DFT results

PBEsol+DMFT run on HfPtNi4 [F-43m], +2.25% shear strain between [001] and [110] finished: largest screened d-shell local moment in the paramagnetic phase = 0.147 Bohr magnetons, maximum equal-time d-shell moment = 1.028 Bohr magnetons, ratio of the quasiparticle effective mass to the band mass = 1.539
PBEsol+DMFT run on Hf2SnV2Te10 [P-3m1] finished: largest screened d-shell local moment in the paramagnetic phase = 2.527 Bohr magnetons, maximum equal-time d-shell moment = 2.949 Bohr magnetons
PBEsol+DMFT run on Co3PtNi2 [P2/m], +2.25% uniaxial strain along [010], other dimensions held finished: largest screened d-shell local moment in the paramagnetic phase = 1.205 Bohr magnetons, maximum equal-time d-shell moment = 1.749 Bohr magnetons, ratio of the quasiparticle effective mass to the band mass = 2.684
PBEsol+DMFT run on KMnAs [P4/nmm], at 4.5 GPa finished: largest screened d-shell local moment in the paramagnetic phase = 2.298 Bohr magnetons, maximum equal-time d-shell moment = 2.835 Bohr magnetons
PBEsol+DMFT run on Na2RuBr6 [R-3, No. 148], cell parameters taken from Ag2RuBr6 finished: largest screened d-shell local moment in the paramagnetic phase = 1.747 Bohr magnetons, maximum equal-time d-shell moment = 2.144 Bohr magnetons
PBEsol+DMFT run on Au4MnNiGe2S8 [Amm2] finished: largest screened d-shell local moment in the paramagnetic phase = 4.395 Bohr magnetons, maximum equal-time d-shell moment = 4.449 Bohr magnetons
PBEsol+DMFT run on SrMnSeO6 [P312, No. 149] finished: largest screened d-shell local moment in the paramagnetic phase = 2.939 Bohr magnetons, maximum equal-time d-shell moment = 3.148 Bohr magnetons
PBEsol+DMFT run on Lu3NiGa2Zn3 [P-62m] finished: largest screened d-shell local moment in the paramagnetic phase = 0.038 Bohr magnetons, maximum equal-time d-shell moment = 0.945 Bohr magnetons, ratio of the quasiparticle effective mass to the band mass = 1.038